[r²SCAN+U] Ca2MnGaO5 [Ima2]: ΔH_f = -2.69 eV atom⁻¹
[r2SCAN] CdZnGe2P4 [I-4], (110) surface, ending in CdGeP2 over P, from the bulk band edges: valence band maximum below the vacuum level = 5.35 eV
[r²SCAN+U+rVV10] CrBr3 [R-3], (01-15) surface, ending in Br over Br, from the bulk band edges: valence band maximum below the vacuum level = 7.10 eV
[r2SCAN] Mn0.222Pd0.778NiAs [P-62m], chemically disordered alloy: mean magnitude of m_s(Mn) inside atomic spheres = 3.66 Bohr magnetons, mean magnitude of m_s(Ni) inside atomic spheres = 0.06 Bohr magnetons
[r²SCAN with HSE06 band edges] BeSnAsP [I212121], antimony substituting for tin (remark: further charges may be stable): trap level E_t − E_v (+1/0) = 0.96 eV, trap depth E_c − E_t (+1/0) = 0.42 eV
[HSE06] Gd2HfO5 [Cmcm], (100)-oriented surface, outermost layer Gd2HfO5, subsurface Gd2HfO5, from the bulk band edges: electron affinity (EA) = 0.68 eV
[r²SCAN+U+rVV10] CoMoSeO6 [P21212]: energy cost of exfoliation per unit area (ΔE_exf) = 31.7 meV/Å^2, E_exf = 44 meV/atom, single-layer ionization energy (IE) = 8.14 eV, E_vac − E_CBM (monolayer) = 5.02 eV
[r²SCAN+rVV10] V5Te8 [C2/m], (20-1)-oriented surface, outermost layer V, subsurface Te and, on the other side, outermost layer Te, subsurface 2 Te, Te and V: average surface energy = 0.64 J m-2, mean tensile surface stress averaged over in-plane directions = 0.5 N/m
[r2SCAN] Zr0.5Mg0.5 [P63/mmc], chemically disordered alloy: ΔH_f = 0.07 eV atom⁻¹
[HSE06] BiMoO4F [C2/m], (11-1)-oriented surface, outermost layer O, subsurface Mo, O and 2 O, from the bulk band edges: valence band maximum below the vacuum level = 9.16 eV
[r2SCAN] BN [F-43m], B–N antisite pair, charge: 0: formation energy of a pair of neighbouring anti-site defects = 11.60 eV
[HSE06] C12H12Br3N2Sb [P-1], (001)-oriented surface, outermost layer Br, subsurface 2 H, from the bulk band edges: valence band maximum below the vacuum level = 6.01 eV